According to the study of a defect (r²SCAN, against HSE06's band edges), the hydrogen interstitial in Ba₃N₃RbTe₃ (space group No. 10) has a formation energy of interstitial H⁺ at the valence-band top of 0.76 eV and a defect's formation energy in mid-gap, under the growth that favours it of 1.95 eV. At the the study of a defect (r²SCAN+rVV10, against HSE06's band edges) level, the hydrogen interstitial in O₆RhSr₂Ta (space group No. 14) shows a formation energy of interstitial H⁺ at the valence-band top of -0.12 eV. According to the study of a defect (r²SCAN, against HSE06's band edges), the hydrogen interstitial in O₃RhSm (space group No. 62) has a formation energy of interstitial H⁺ at the valence-band top of -0.09 eV and a defect's formation energy in mid-gap, under the growth that favours it of 1.28 eV.